Crystal	Space group	Method	Result
AlNiFe$_{2}$	F$\bar{4}$3m	r²SCAN	logarithmic derivative of the magnetic moment with respect to volume 0.57; bulk modulus (K) 181 GPa
MnCdTl$_{2}$Br$_{6}$	R$\bar{3}$	r2SCAN+U+rVV10	formation enthalpy -1.05 eV per atom
CuPd$_{6}$Ba$_{2}$Si	C2/m	r²SCAN	formation enthalpy -0.54 eV per atom
In$_{3}$AuCa$_{3}$Si$_{2}$	P$\bar{6}$2m	r²SCAN	minimum In–Si interatomic distance 2.78 Å; minimum Au–In interatomic distance 2.90 Å; minimum Ca–Au interatomic distance 3.05 Å